Computed values

Formula & Space group & Theory & R2SCAN gap with the coupling [eV] \\
\hline
TlCuHfSeS2 & #63 & r²SCAN + SOC & 0.73 \\
CsAg5Te3 & #136 & r²SCAN + SOC & 0.10 \\
Cs3RbMg2Pb2 & Pm & r²SCAN + SOC & 0.20 \\
LiBaPO4 & P63 & r²SCAN + SOC & 5.33 \\